Simulation summary

* Al2SiO2N2 (Pm): r²SCAN density 3.02 g cm⁻³, atomization energy per atom 6.11 eV atom⁻¹; vs experimental value: Al2SiO2N2 (β, P63/m): density 3.045 g/cm³ (calculated from lattice parameters)
* spinel MgCr2O4: r2SCAN+rVV10 density 4.45 g cm⁻³, energy relative to the most stable decomposition products -38 meV per atom, atomization energy per atom 5.64 eV atom⁻¹; vs experimental value: density 4.43 g/cm³ (spinel, calculated X-ray density)
* Ir2HfGe (No. 194): GGA-PBE density 15.63 g cm⁻³, energy relative to the most stable decomposition products 78 meV per atom, atomization energy per atom 6.87 eV atom⁻¹, density of states at the Fermi energy 0.61 per eV per atom
* Lu2ScAu2 (No. 164): r²SCAN density 10.99 g cm⁻³, atomization energy per atom 4.57 eV atom⁻¹, density of states at the Fermi energy 0.848 per eV per atom
* ScNbCo4 (No. 216): LDA density 8.55 g cm⁻³, density of states at the Fermi energy 1.23 per eV per atom
* CsAgSiCl6 (No. 2): r²SCAN density 2.95 g cm⁻³, energy relative to the most stable decomposition products 19 meV per atom, atomization energy per atom 3.22 eV atom⁻¹
* YAg2BiSe4 (Imma): r2SCAN+rVV10 density 7.11 g cm⁻³, energy relative to the most stable decomposition products 28 meV per atom, atomization energy per atom 3.86 eV atom⁻¹
* Mn2CuBe3 (No. 194): r²SCAN density 5.46 g cm⁻³, energy relative to the most stable decomposition products 6 meV per atom, atomization energy per atom 3.81 eV atom⁻¹, density of states at the Fermi energy 0.26 per eV per atom